First-principles data

When BeZn3Se2Te2 (Pmm2) is calculated with PBEsol, the formation enthalpy is -0.5 eV per atom. We ran MACE-MPA-0 (machine-learned potential) on Mo2GaC (P-6m2) and found that its formation enthalpy is -0.1 eV per atom. We ran SevenNet-l3i5 (machine-learned potential) on Ga2Al4As5P (P3m1) and found that its formation enthalpy is -0.5 eV per atom. We ran r²SCAN+rVV10 on C40 tantalum digermanide and found that its formation enthalpy is -0.2 eV per atom. When Pb2CoWO6 (lead cobalt tungstate) (C2/m) is calculated with PBEsol, the formation enthalpy is -1.5 eV per atom. We ran PET-OMAD-S (machine-learned potential) on Mg4La2PtZn (Amm2) and found that its formation enthalpy is -0.4 eV per atom. We ran r2SCAN on VMo3SSe7 (P3m1) (remark: doubtful: it includes the strain energy of another functional's geometry) and found that its formation enthalpy is -0.8 eV per atom. When ordered In0.8Ga0.2As (R-3m) is calculated with MACE-MPA-0 (machine-learned potential), the formation enthalpy is 0.0 eV per atom.